trigonal La2O3 (0001)/hexagonal InGaO3 (10-12) interface, fit 3 by r²SCAN+rVV10 with HSE06 band edges -> VBM of La2O3 relative to InGaO3 0.880 eV, CBM of La2O3 relative to InGaO3 2.86 eV
I-42m Ag2ZnSnS4(110) on P21/c SrNb2O6(011) by r²SCAN+rVV10 -> work of separation 0.708 J m⁻², shortest interatomic distance across the interface 2.30 angstrom, interfacial dipole 2.47 eV
Pd3Hf in contact with Al2O3 by r2SCAN (remark: a learned potential made the glass) -> work function of the separated electrode 4.25 eV, ideal work of separation with unrelaxed surfaces 1.52 J m⁻²
orthorhombic CaSnO3 (001)/mullite-type Bi2Al4O9 (010) interface by r²SCAN+rVV10 with HSE06 band edges -> VBM of CaSnO3 relative to Bi2Al4O9 -0.877 eV, CBM of CaSnO3 relative to Bi2Al4O9 -0.529 eV
P63mc BeO(11-20) on P212121 Ag2SiO3(001) by r²SCAN+rVV10 with HSE06 band edges -> VBM of BeO relative to Ag2SiO3 -1.81 eV, CBM of BeO relative to Ag2SiO3 5.77 eV
body-centered cubic Ta (100)/tetragonal MnIr (110) interface by r²SCAN+rVV10 -> work of separation 4.75 J m⁻², shortest interatomic distance across the interface 2.40 angstrom, contact potential difference Φ(Ta) − Φ(MnIr) -1.01 eV
P63/mmc Ti(10-10) on I41/amd HfSiO4(110) by r²SCAN+rVV10 with HSE06 band edges (remark: this method failed a lab check: a barrier's change between two metals on one substrate) -> n-type SBH 1.95 eV, p-type SBH 5.34 eV
cubic AlAs (110)/orthorhombic AlInN2 (100) [wurtzite (11-20)] interface by r²SCAN+rVV10 with HSE06 band edges -> VBM of AlAs relative to AlInN2 0.689 eV, CBM of AlAs relative to AlInN2 0.154 eV